{"formula": "amorphous MoO₃ with 4.1 × 10¹⁴ OH/cm² (model of Mo native oxide)", "case": "reaction HfCp2Cl2 → Hf(C5H5)2Cl* + Cl* (HfCp2Cl2 = dichlorobis(cyclopentadienyl)hafnium), lateral cell area: 1.46 nm²", "xc": "r²SCAN+rVV10", "remark": "one patch of a glass that a learned potential made", "interatomic distance across the newly formed Hf–O bond in the relaxed product [Å]": 2.06, "interatomic distance across the newly formed Cl–Mo bond in the relaxed product [Å]": 2.34}